At the r2SCAN with HSE06 band edges level, Li at the Mg position in Mg6GeO8 [Fm-3m] (remark: further charges may be stable) shows an acceptor ionization energy (-/0) of 1.67 eV and an E_CBM - E(-/0) of 4.51 eV. At the r2SCAN with HSE06 band edges level, S on N's site in ZnAlON [Pmc21] shows an E(0/+) - E_VBM of 3.40 eV and a donor ionization energy (0/+) of 0.05 eV. According to HSE, C at the P position in MgCaBaSbP [Cmc21] has an acceptor ionization energy (-/0) of 0.60 eV and an E_CBM - E(-/0) of 0.70 eV. At the r2SCAN with HSE06 band edges level, Cd on Cu's site in Cu2CdSiSe4 [Pmn21] (remark: further charges may be stable) shows an E(0/+) - E_VBM of 1.55 eV and a donor ionization energy (0/+) of 0.02 eV. According to r2SCAN with HSE06 band edges, a H interstitial in Sm2O2CN2 [P-3m1] (remark: 4f levels left out) has an E(-/+) - E_VBM of 2.76 eV and an E_CBM - E(-/+) of 2.28 eV. At the r2SCAN with HSE06 band edges level, Ge at the P position in RhSbP [P21/c] shows an acceptor ionization energy (-/0) of 0.01 eV and an E_CBM - E(-/0) of 0.73 eV. At the HSE level, N at the Te position in In2Te2Se [Cc] (on the 4a site, fractional coordinates 0.15, 0.28, 0.9) (remark: further charges may be stable) shows an acceptor ionization energy (-/0) of 0.29 eV and an E_CBM - E(-/0) of 1.40 eV. According to HSE, In on Cd's site in chalcopyrite CdSnP2 [I-42d] (remark: further charges may be stable) has an E(0/+) - E_VBM of 1.20 eV and a donor ionization energy (0/+) of 0.00 eV.